PBE predicts that WMoO6 in P21/m (+3% uniaxial strain along [001]) has an energy relative to the unstrained cell of 4.299 meV/atom and a uniaxial stress, positive in tension of 3.263 GPa. optB86b-vdW predicts that a 2D sheet of HfPt3Se8 (biaxial in-plane strain ε = +0.8%) has an electron affinity of 4.8 eV. MACE-MPA-0 (machine-learned potential) gives AlInO3 in R32 (-1.5% biaxial strain parallel to (11-20)) an energy relative to the unstrained cell of 4.813 meV/atom and a mean in-plane stress, positive in tension of -4.870 GPa. mBJ predicts that Al2GaO6Sc in R3 (remark: doubtful) has a hole mass (harmonic mean over directions) of 1.401 m_e. PBEsol predicts that N4Sn3 in I-43d (remark: without LO-TO splitting) has a highest zone-center phonon frequency of 698 cm⁻¹. PBE predicts that GaMg2Tl in F-43m has a volume of 23 Å³ per atom. PET-MAD-S 1.6+D3(BJ) (machine-learned potential) gives AuCl4Sc in C2/m (under 6 GPa pressure) (remark: without LO-TO splitting) a highest zone-center phonon frequency of 351 cm⁻¹. PBEsol predicts that LiNbO3 in C2/m (+1% biaxial strain parallel to (001)) has a hole mass (harmonic mean over directions) of 1.492 m_e, an energy relative to the unstrained cell of 1.365 meV/atom and a mean in-plane stress, positive in tension of 2.399 GPa.